DFT results

At the PBEsol on r2SCAN geometries level, Os migration by the interstitial mechanism in WN (space group Pm-3m) (remark: not checked against measurements; a lower, disordered structure isn't counted; a lower resting form isn't counted; a lower path may be missing) shows a migration energy for three-dimensional diffusion of 5.34 eV, a solution energy at the highest saddle point, relative to bulk Os of 7.40 eV and a direct interstitial hopping barrier (no intermediate substitutional configuration) of 7.78 eV.
According to RPBE on r2SCAN geometries, interstitial Ti (Tiᵢ) diffusion in MoP (space group P6̄m2) (remark: not checked against measurements) has a migration barrier within the (001) plane of 0.64 eV, a migration energy for three-dimensional diffusion of 0.67 eV and a solution energy at the highest saddle point, relative to bulk Ti of 6.10 eV.
According to DFT (r2SCAN), interstitial Zn (Znᵢ) diffusion in Ni₂Si (space group Pnma) (b is the shortest and c the longest lattice vector) (remark: not checked against measurements) has an E_m along [010] of 0.84 eV, a migration energy for three-dimensional diffusion of 1.15 eV, a solution energy at the highest saddle point, relative to bulk Zn of 4.65 eV, a ΔE (true interstitial − most stable form, on a host atom's site) of 0.62 eV and a direct interstitial hopping barrier (no intermediate substitutional configuration) of 0.55 eV.
At the PBEsol on r2SCAN geometries level, Ta diffusion by exchange with a vacancy in NbSi₂ (space group P6₂22) (Nb-site substitutional–vacancy pair, vacancy also on the Nb site) (remark: not checked against measurements; an upper bound; activation energies built on it missed their lab check) shows a migration energy for three-dimensional diffusion of 5.01 eV and an energy of the highest solute–vacancy exchange transition state above the lowest-energy solute–vacancy pair of 4.95 eV.
According to optB86b-vdW on r2SCAN geometries, Ta diffusion by exchange with a vacancy in Ti₃SiC₂ (space group P6₃/mmc) (starting from Ta_Si + V_Si, lowest-energy pair with Ta moved to the Ti site) (remark: not checked against measurements; activation energies built on it missed their lab check) has a migration barrier within the (001) plane of 1.05 eV and an energy of the highest solute–vacancy exchange transition state above the lowest-energy solute–vacancy pair of 1.05 eV.
At the RPBE on r2SCAN geometries level, Os diffusion by exchange with a vacancy in Ru₂Al₃ (space group I4/mmm) (Ru-site substitutional–vacancy pair, vacancy also on the Ru site) (remark: not checked against measurements; an upper bound; activation energies built on it missed their lab check) shows a migration barrier within the (001) plane of 2.85 eV, an upper-bound activation energy for migration in three dimensions of 6.70 eV and an energy of the highest solute–vacancy exchange transition state above the lowest-energy solute–vacancy pair of 2.76 eV.
At the HSE06 on r2SCAN geometries level, Mo diffusion by exchange with a vacancy in V₂N (space group P3̄1m) (replacing vanadium, with a vanadium-site vacancy as its partner) (remark: not checked against measurements; a lower path may be missing; a hybrid on so coarse a k-mesh is unreliable in a metal; activation energies built on it missed their lab check) shows a migration barrier within the (001) plane of 3.01 eV.
At the DFT (r2SCAN) level, diffusion of the pair of substitutional Mn and a vacancy on Ru sites along the Σ3 (112)[1-10] symmetric tilt grain boundary in CsCl-type RuAl (remark: not checked against measurements) shows an activation energy for migration along [11̄0] of 2.41 eV.
At the PBEsol on r2SCAN geometries level, Ti diffusion by exchange with a vacancy in VN (space group P6̄m2) (replacing vanadium, with a vanadium-site vacancy as its partner) (remark: not checked against measurements; activation energies built on it missed their lab check) shows a migration barrier within the (001) plane of 2.70 eV, an upper-bound activation energy for migration in three dimensions of 2.87 eV and an energy of the highest solute–vacancy exchange transition state above the lowest-energy solute–vacancy pair of 2.16 eV.
At the PBEsol on r2SCAN geometries level, Co migration by the vacancy mechanism in TiSi2 (space group Fddd) (starting from Co on Si's site and a vacancy of Si, whose lowest pair has Co moved to Ti's site, axes a < b < c) (remark: not checked against measurements; an upper bound; activation energies built on it missed their lab check) shows an E_m along [11̄0] of 1.20 eV, an upper-bound activation energy for migration in three dimensions of 1.31 eV and an energy of the highest solute–vacancy exchange transition state above the lowest-energy solute–vacancy pair of 1.00 eV.
At the DFT (r2SCAN) level, Sc diffusion by exchange with a vacancy in RuSi (space group Pm3̄m) (Ru-site substitutional–vacancy pair, vacancy also on the Ru site) (remark: not checked against measurements; an upper bound; activation energies built on it missed their lab check) shows a migration energy for three-dimensional diffusion of 3.54 eV and an energy of the highest solute–vacancy exchange transition state above the lowest-energy solute–vacancy pair of 2.37 eV.
At the optB86b-vdW on r2SCAN geometries level, Cr diffusion by exchange with a vacancy in TiB₂ (space group P6/mmm) (Ti-site substitutional–vacancy pair, vacancy also on the Ti site) (remark: not checked against measurements; activation energies built on it missed their lab check) shows a migration barrier within the (001) plane of 5.70 eV, an upper-bound activation energy for migration in three dimensions of 8.73 eV and an energy of the highest solute–vacancy exchange transition state above the lowest-energy solute–vacancy pair of 5.20 eV.
At the DFT (r2SCAN) level, Sc diffusion by exchange with a vacancy in Ni₃Si (space group Pm3̄m) (starting from Sc_Ni + V_Ni, lowest-energy pair with Sc moved to the Si site) (remark: not checked against measurements; an upper bound; activation energies built on it missed their lab check) shows a migration energy for three-dimensional diffusion of 1.50 eV and an energy of the highest solute–vacancy exchange transition state above the lowest-energy solute–vacancy pair of 0.14 eV.
According to PBEsol on r2SCAN geometries, Ga diffusion by exchange with a vacancy in HfC (space group Fm3̄m) (Hf-site substitutional–vacancy pair, vacancy also on the Hf site) (remark: not checked against measurements; a lower resting form isn't counted; a lower path may be missing; activation energies built on it missed their lab check) has a migration energy for three-dimensional diffusion of 4.25 eV and an energy of the highest solute–vacancy exchange transition state above the lowest-energy solute–vacancy pair of 2.28 eV.
At the RPBE level, diffusion of the interstitial F along the (112)[1-10] symmetric tilt grain boundary in C11b WSi2 (remark: not checked against measurements) shows an activation energy for migration along [11̄0] of 1.50 eV, an activation energy for migration along [111̄] of 1.58 eV, a lowest activation energy for migration along the boundary minus that in the bulk of 1.23 eV and a migration barrier in the easiest direction minus the bulk's, plus the segregation energy of -2.00 eV.
At the DFT (r2SCAN) level, interstitial Zn (Znᵢ) diffusion in zinc-blende AlAs (space group F4̄3m) (path: the lowest for long-range travel, charge +2) (remark: not checked against measurements) shows an activation energy for migration of 0.59 eV, an activation volume for migration (positive when the barrier increases with pressure) of -0.1 Å^3, a ∂E_m/∂ε_biax in the (001) plane, tensile strain positive of 0 meV/%, a lowest (signed) strain coefficient of the migration energy among orientations, under uniaxial tension along [110] of -4 meV/% and a maximum strain derivative of the migration barrier over orientations, uniaxial stress along [110] (tensile strain positive) of 5 meV/%.